{"formula": "Ti3Zn2Al4", "sg": "C2/m, #12", "xc": "DFT-r2SCAN", "Bader partial charge averaged over Ti sites [e]": 1.05, "Bader partial charge averaged over Zn sites [e]": -1.59, "Bader partial charge averaged over Al sites [e]": 0.01}
{"formula": "LaFe2Ga", "sg": "Pmma", "xc": "DFT-r2SCAN", "Bader partial charge averaged over La sites [e]": 1.31, "Bader partial charge averaged over Fe sites [e]": -0.25, "Bader partial charge averaged over Ga sites [e]": -0.81}
{"formula": "Cu8As", "sg": "I4/mmm, #139", "xc": "DFT-r2SCAN", "Bader partial charge averaged over Cu sites [e]": 0.05, "Bader partial charge averaged over As sites [e]": -0.41}
{"formula": "ErFe5P3", "sg": "Pnma, #62", "xc": "DFT-r2SCAN", "Bader partial charge averaged over Er sites [e]": 1.62, "Bader partial charge averaged over Fe sites [e]": 0.41, "Bader partial charge averaged over P sites [e]": -1.22}
{"formula": "Cu6ZnGa3", "sg": "P21/m, #11", "xc": "DFT-r2SCAN", "Bader partial charge averaged over Cu sites [e]": -0.11, "Bader partial charge averaged over Zn sites [e]": 0.16, "Bader partial charge averaged over Ga sites [e]": 0.16}
{"formula": "Mg4HfPt15", "sg": "P4/mmm", "xc": "DFT-r2SCAN", "Bader partial charge averaged over Mg sites [e]": 1.66, "Bader partial charge averaged over Hf sites [e]": 2.00, "Bader partial charge averaged over Pt sites [e]": -0.58}
{"formula": "Cs4RbF6", "sg": "R-3c, #167", "xc": "DFT-r2SCAN", "Bader partial charge averaged over Cs sites [e]": 0.92, "Bader partial charge averaged over Rb sites [e]": 0.88, "Bader partial charge averaged over F sites [e]": -0.76}
{"formula": "SrZnIn", "sg": "Pnma", "xc": "DFT-r2SCAN", "Bader partial charge averaged over Sr sites [e]": 1.33, "Bader partial charge averaged over Zn sites [e]": -0.58, "Bader partial charge averaged over In sites [e]": -0.75}
{"formula": "RuMo2Te4", "sg": "P1, #1", "xc": "r²SCAN+rVV10", "Bader partial charge averaged over Ru sites [e]": -0.11, "Bader partial charge averaged over Mo sites [e]": 0.68, "Bader partial charge averaged over Te sites [e]": -0.31}
{"formula": "CoGeTe", "sg": "Pbca", "xc": "DFT-r2SCAN", "Bader partial charge averaged over Co sites [e]": -0.05, "Bader partial charge averaged over Ge sites [e]": 0.22, "Bader partial charge averaged over Te sites [e]": -0.17}
{"formula": "BaAgZn", "sg": "P-6m2, #187", "xc": "DFT-r2SCAN", "Bader partial charge averaged over Ba sites [e]": 1.21, "Bader partial charge averaged over Ag sites [e]": -0.83, "Bader partial charge averaged over Zn sites [e]": -0.38}
{"formula": "MgPtTeO6", "sg": "P-31c, #163", "xc": "DFT-r2SCAN", "Bader partial charge averaged over Mg sites [e]": 1.79, "Bader partial charge averaged over Pt sites [e]": 1.65, "Bader partial charge averaged over Te sites [e]": 3.37, "Bader partial charge averaged over O sites [e]": -1.14}
{"formula": "Na2Au2Zn", "sg": "Immm, #71", "xc": "DFT-r2SCAN", "Bader partial charge averaged over Na sites [e]": 0.80, "Bader partial charge averaged over Au sites [e]": -0.89, "Bader partial charge averaged over Zn sites [e]": 0.19}
{"formula": "Mg2GaCr3S8", "sg": "R-3m, #166", "xc": "DFT-r2SCAN", "Bader partial charge averaged over Mg sites [e]": 1.67, "Bader partial charge averaged over Ga sites [e]": 1.40, "Bader partial charge averaged over Cr sites [e]": 1.44, "Bader partial charge averaged over S sites [e]": -1.13}
{"formula": "SrMg2VF8", "sg": "Cmmm", "xc": "r²SCAN+U", "Bader partial charge averaged over Sr sites [e]": 1.70, "Bader partial charge averaged over Mg sites [e]": 1.80, "Bader partial charge averaged over V sites [e]": 1.63, "Bader partial charge averaged over F sites [e]": -0.87}
{"formula": "C14H12CuN2O8S2", "sg": "P-1, #2", "xc": "r²SCAN+rVV10", "Bader partial charge averaged over N sites [e]": -1.44, "Bader partial charge averaged over H sites [e]": 0.28, "Bader partial charge averaged over Cu sites [e]": 1.26, "Bader partial charge averaged over C sites [e]": 0.17, "Bader partial charge averaged over O sites [e]": -1.30, "Bader partial charge averaged over S sites [e]": 3.10}
{"formula": "Fe2AlB2", "sg": "Cmmm", "xc": "DFT-r2SCAN", "Bader partial charge averaged over Fe sites [e]": -0.13, "Bader partial charge averaged over Al sites [e]": 1.88, "Bader partial charge averaged over B sites [e]": -0.82}
{"formula": "CdIn2Te3Se", "sg": "P1, #1", "xc": "r²SCAN+rVV10", "Bader partial charge averaged over Cd sites [e]": 0.62, "Bader partial charge averaged over In sites [e]": 0.89, "Bader partial charge averaged over Te sites [e]": -0.54, "Bader partial charge averaged over Se sites [e]": -0.77}
{"formula": "Sc5Ir6Ga", "sg": "Immm, #71", "xc": "DFT-r2SCAN", "Bader partial charge averaged over Sc sites [e]": 1.63, "Bader partial charge averaged over Ir sites [e]": -1.46, "Bader partial charge averaged over Ga sites [e]": 0.62}
{"formula": "Ho5Ru19P12", "sg": "P-62m", "xc": "DFT-r2SCAN", "Bader partial charge averaged over Ho sites [e]": 1.69, "Bader partial charge averaged over Ru sites [e]": -0.18, "Bader partial charge averaged over P sites [e]": -0.41}
{"formula": "KAc2NbO6", "sg": "C2/m, #12", "xc": "DFT-r2SCAN", "Bader partial charge averaged over K sites [e]": 0.85, "Bader partial charge averaged over Ac sites [e]": 2.28, "Bader partial charge averaged over Nb sites [e]": 2.71, "Bader partial charge averaged over O sites [e]": -1.35}
{"formula": "LiRh3Si2", "sg": "P-3m1, #164", "xc": "DFT-r2SCAN", "Bader partial charge averaged over Li sites [e]": 0.84, "Bader partial charge averaged over Rh sites [e]": -0.82, "Bader partial charge averaged over Si sites [e]": 0.81}
{"formula": "Ag2Te3Se4", "sg": "C2/c, #15", "xc": "r²SCAN+rVV10", "Bader partial charge averaged over Ag sites [e]": 0.28, "Bader partial charge averaged over Te sites [e]": 0.35, "Bader partial charge averaged over Se sites [e]": -0.40}
{"formula": "LaFeSn3", "sg": "I4mm, #107", "xc": "DFT-r2SCAN", "Bader partial charge averaged over La sites [e]": 1.47, "Bader partial charge averaged over Fe sites [e]": -0.25, "Bader partial charge averaged over Sn sites [e]": -0.40}
{"formula": "Pd12Ag5Au", "sg": "C2/m", "xc": "DFT-r2SCAN", "Bader partial charge averaged over Pd sites [e]": -0.05, "Bader partial charge averaged over Ag sites [e]": 0.15, "Bader partial charge averaged over Au sites [e]": -0.18}
{"formula": "Ni12Pd2Ge7", "sg": "P-6", "xc": "DFT-r2SCAN", "Bader partial charge averaged over Ni sites [e]": -0.05, "Bader partial charge averaged over Pd sites [e]": -0.19, "Bader partial charge averaged over Ge sites [e]": 0.14}
{"formula": "C20H20N6NiO10", "sg": "P-1, #2", "xc": "r²SCAN+rVV10", "Bader partial charge averaged over Ni sites [e]": 1.34, "Bader partial charge averaged over C sites [e]": 0.38, "Bader partial charge averaged over O sites [e]": -0.95, "Bader partial charge averaged over N sites [e]": -0.76, "Bader partial charge averaged over H sites [e]": 0.26}
{"formula": "Ca2GaSi2", "sg": "C2/m", "xc": "DFT-r2SCAN", "Bader partial charge averaged over Ca sites [e]": 1.35, "Bader partial charge averaged over Ga sites [e]": -0.62, "Bader partial charge averaged over Si sites [e]": -1.04}
{"formula": "Sc2Au2GeSi", "sg": "Pm, #6", "xc": "DFT-r2SCAN", "Bader partial charge averaged over Sc sites [e]": 1.67, "Bader partial charge averaged over Au sites [e]": -1.48, "Bader partial charge averaged over Ge sites [e]": -0.30, "Bader partial charge averaged over Si sites [e]": -0.07}
{"formula": "C6H6NNaO3S", "sg": "P21/c, #14", "xc": "r²SCAN+rVV10", "Bader partial charge averaged over Na sites [e]": 0.90, "Bader partial charge averaged over C sites [e]": 0.02, "Bader partial charge averaged over O sites [e]": -1.43, "Bader partial charge averaged over N sites [e]": -1.27, "Bader partial charge averaged over H sites [e]": 0.19, "Bader partial charge averaged over S sites [e]": 3.39}
{"formula": "MgAgAuGa", "sg": "F-43m, #216", "xc": "DFT-r2SCAN", "Bader partial charge averaged over Mg sites [e]": 1.63, "Bader partial charge averaged over Ag sites [e]": -0.48, "Bader partial charge averaged over Au sites [e]": -1.36, "Bader partial charge averaged over Ga sites [e]": 0.22}
{"formula": "gallium tantalate", "sg": "Cmmm, #65", "xc": "DFT-r2SCAN", "Bader partial charge averaged over Ga sites [e]": 2.05, "Bader partial charge averaged over Ta sites [e]": 3.05, "Bader partial charge averaged over O sites [e]": -1.27}